{"compound": "Ti", "space_group": "P63/mmc", "system": "interstitial O, most stable site, O next to 6 Ti", "method": "r2SCAN", "closest O-Ti contact [Å]": 2.08, "shortest distance from O to any Ti site of the undistorted host lattice [Å]": 2.05}
{"compound": "pentatitanium trisilicide", "space_group": "P6₃/mcm, #193", "system": "oxygen trapped by the titanium vacancy, the lowest of the inequivalent Ti sites, O next to 5 Ti", "method": "r2SCAN", "closest O-Ti contact [Å]": 2.06, "offset of the oxygen atom from the closest occupied titanium site (perfect-crystal position) [Å]": 2.07, "d(O–nearest vacant Ti site) [Å]": 2.5}